Calculations on BeAl2C2 (space group I-42d) with r2SCAN yield a magnetic moment per atom of 0.00 μB/atom.

With r2SCAN, we obtain for TiHf5C4 (space group C2/m) a magnetic moment per atom of 0.00 μB/atom.